Calculated properties

[r²SCAN] Y4SbTe3 (P-3m1): computed VBM–CBM gap = 0.00 eV
[r²SCAN] CuMgVO4(OH) (P2_12_12_1): crystal density = 3.98 g/cc, decomposition energy (negative if stable) = 43 meV per atom, E_coh per atom = 4.98 eV per atom
[G₀W₀@r²SCAN] Mg2GeO4 (Fd-3m): lowest direct r2SCAN+G0W0 bandgap = 6.57 eV, offset of the smallest direct gap above the band gap in G0W0 starting from r2SCAN = 0.00 eV; vs experimental value: Mg2GeO4 (spinel, Fd-3m): optical gap 5.1 eV (film, spectroscopic ellipsometry)
[r²SCAN] Rh2PdIn3Ge4 (I4/mmm), (111) slab: vacuum work function = 4.21 eV
[rev-vdW-DF2] BiSbAsTe3SI (R3m): total magnetic moment per atom = 0.00 μ_B/atom
[r²SCAN+rVV10] Cs2HgSnTe4 (P4/nbm): enthalpy of formation = -0.73 eV per atom
[r²SCAN] ScWMoB6 (R3m): G = 241 GPa, E = 557 GPa
[Boltzmann equation in PET-MAD, on a structure that the potential relaxed and DFT didn't] ZnSb2O6 (P-31m), temperature: 300: orientationally averaged κph at T = 300 K from the BTE with MLIP force constants = 7.07 W/mK, lattice thermal conductivity along the most conductive direction at 300 K from the Boltzmann transport equation with a machine-learned potential = 8.28 W/mK, smallest principal value of the MLIP-based BTE lattice thermal conductivity tensor at 300 K = 4.65 W/mK, κL,max/κL,min at 300 K (MLIP, BTE) = 1.78, κL,avg (300 K, isotopically pure, BTE, MLIP) = 7.13 W/mK, average phonon linewidth-to-frequency ratio at 300 K from the Boltzmann transport equation with a machine-learned interatomic potential = 2.07 %
[r²SCAN] Nb17V6Tc8O16 (P4mm): total magnetic moment per atom = 0.00 μ_B/atom
[r²SCAN] LuAu3O6 (C2/m): enthalpy of formation = -1.11 eV per atom
[r²SCAN] InAlP2 (Pmn2_1): bulk elastic modulus = 79 GPa
[r²SCAN] Hf2Si (I4/mcm): enthalpy of formation = -0.79 eV per atom; vs experimental value: formation enthalpy -190 kJ/mol (298 K)
[r²SCAN] SrRhAl4Ge2 (P4/mmm): enthalpy of formation = -0.62 eV per atom
[r²SCAN] SmBi3O6 (R3) (remark: 4f levels left out): computed VBM–CBM gap = 2.67 eV
[r²SCAN+rVV10] AlSb (P-421m): enthalpy of formation = -0.06 eV per atom; vs experimental value: AlSb (zincblende, F-43m): formation enthalpy -50.2 kJ/mol, or -0.26 eV/atom (300 K)
[HSE] Li3NbO4 (I-43m): computed VBM–CBM gap = 5.51 eV
[Meep, on r²SCAN] Zr6RuOs2 (I4/mmm): wire-grid polarizer extinction ratio at 365 nm = 38.0 dB, wire-grid polarizer transmittance at 365 nm = 65 %
[r²SCAN] LiFeRhSi3 (P-3m1): largest atom-resolved magnetic moment = 0.80 Bohr magnetons, saturation magnetisation μ_0M_s = 0.00 T, Fermi-level spin polarization magnitude = 0.00 %, energetic preference for ferromagnetism over the lowest-lying alternative ordering = -5 meV per magnetic atom
[r²SCAN+U] Ta5V7O24 (Pm) (remark: the magnetic order is undecided): largest atom-resolved magnetic moment = 1.53 Bohr magnetons, saturation magnetisation μ_0M_s = 0.00 T, energetic preference for ferromagnetism over the lowest-lying alternative ordering = 0.0 meV per magnetic atom
[r²SCAN] Ga2SiO5 (P-1): first-step gravimetric water uptake from ice, relative to the starting solid = 7.3 %
[HSE06+MBD-FI (on r²SCAN+rVV10's structures)] BiOCl (P4/ncc), scheme: MBD-FI, parts: layers: interlayer binding energy (HSE06+MBD-FI) = 6.0 meV Å⁻²
[HSEsol] RbLiMg7Te6Se2 (P3m1): static dielectric constant ε0 = 5.4
[r²SCAN] CaLaSiI3 (P3m1): median-to-maximum ratio of the plasma frequencies along the three principal axes = 1, solar-weighted absorptance of a planar surface = 72 %, visible light transmittance of a film 200 nm thick = 10 %, plasmonic quality factor −ε1/ε2 at 555 nm = 0.00, reflectance R at λ = 555 nm = 14 %, variation of reflectance R with polarisation at 555 nm = 13 points
[r²SCAN+U+rVV10] V2Te2O7F2 (P-1) (remark: without scattering by spins): a-axis lattice thermal conductivity κ_lat at 300 K (r2SCAN+U, phonon BTE) = 2.47 W/mK, r2SCAN+U phonon thermal conductivity in the b direction at 300 K from the Boltzmann transport equation = 1.17 W/mK, c-axis lattice thermal conductivity at 300 K from the Boltzmann transport equation with r2SCAN+U = 2.53 W/mK, orientation-averaged κph at 300 K with all elements monoisotopic (Boltzmann transport, r2SCAN with a Hubbard U correction) = 2.03 W/mK, largest principal value of the r2SCAN+U+vdW lattice thermal conductivity tensor at 300 K = 2.6 W/mK
[r²SCAN+rVV10 with independent particles and HSE06's gap] orthorhombic InS: polarization-dependent absorption edge shift = 0.33 eV, electronic contribution to the relative permittivity at the independent-particle level = 8.14, photovoltaic efficiency limit for an absorber thickness of 500 nm = 9.7 %, abs. coeff. (589 nm) = 0.00 per μm
[r²SCAN] Ba9Pb16Zr6Ti2O25Se2S14 (Fmm2): crystal density = 6.93 g/cc, decomposition energy (negative if stable) = 14 meV per atom, E_coh per atom = 5.31 eV per atom
[AMSET (on r²SCAN's bands)] Cs8Ga27Sb19 (R3), wavelength: 670, thickness: 2000, diameter: 20, bias: 3, gap: HSE06, bands: semilocal: μe in the photodiode = 75.3 cm² V⁻¹ s⁻¹, μh (photodiode) = 59.8 cm² V⁻¹ s⁻¹
[r²SCAN+U] Cu3O4 (P2_1/c): computed VBM–CBM gap = 0.15 eV
[r²SCAN] Cs2HgSiSe4 (Fddd): enthalpy of formation = -0.92 eV per atom
[BSE on r²SCAN] CaP3NOF18 (P3): O K-edge linear dichroism = 14.95 Mb, E_CBM − E_peak for the first O K-edge XANES peak (BSE) = 8.3 eV
[r²SCAN+U] ZnCrRhO4 (P4122): bulk elastic modulus = 200 GPa
[r²SCANh] Sr2HfZrSe2S4 (P21/m): computed VBM–CBM gap = 1.46 eV